Computed values

MgCd$_2$Zn$_3$O$_6$, thin (10-10)-oriented layer, about 10 Å thick ({11-20} on the underlying hexagonal axes), with Ge for the outermost Cd | DFT-PBE | ionization energy 5.6 eV
Cd$_2$HgS$_2$Se in Cm, #8 | PET-MAD-S 1.6 (machine-learned potential) | volume 27 Å³/atom
Ge4SSe2Te in Pm, I substituting for Te, 1 in 4 | DFT-r2SCAN | computed widest gap near the Fermi level 0.448 eV | computed gap between filled and empty levels 0.000 eV
HfW in Cmmm, #65, (100)-oriented surface, 6.7 Å film | DFT-PBE | mean distance to the nearest neighbour 2.721 Å | distance between the film's outermost nuclei 5.096 Å | shortest distance between two atoms 2.670 Å
B2PN in P-4m2 | DFT-PBEsol (remark: doubtful: it includes the strain energy of another functional's geometry) | energy of mixing from BN and BP in the F-43m structure 532.1 meV/atom
SnSe2 in I-42d | HSE06@PBE | computed band gap 1.8 eV; vs observed: SnSe2 (P-3m1): band gap 1.0 eV (n-type)
BiInSe2Te in R3m, sheet, 3 layers | PBE+D3(BJ) (remark: doubtful) | ionization energy 5.3 eV
3C-silicon carbide in F-43m, #216, (110)-oriented surface, 6.2 Å film, hydrogen-capped | DFT (LDA) | computed band gap 2.4 eV; vs observed: bulk SiC (3C, F-43m): band gap 2.2 eV (298 K)
Ga$_3$P$_2$As in I-4m2, #119, neutral V$_{\mathrm{Ga}}$ center (next to 4 P), 30-atom cell | DFT-r2SCAN (remark: doubtful: the moment doesn't fit the electron count, so bands are partly filled on this k-mesh) | net spin moment of the cell 1.189 μB | largest spin moment on one atom 0.082 μB
zinc-blende Sn$_{0.5}$Ge$_{0.5}$, (110)-oriented surface, 10.8 Å film, hydrogen-capped | MS2 | ionization energy 4.6 eV
InGa$_3$Al$_2$N$_6$ in P-4m2, #115 | DFT-PBEsol | lattice constant a 3.206 Å | lattice constant c 13.63 Å
BiSbSe$_2$Te, neutral Se$_{\mathrm{Te}}$ center (next to 2 Bi and 4 Sb) in a sheet, 20-atom cell | DFT (LDA) | electron affinity 5.2 eV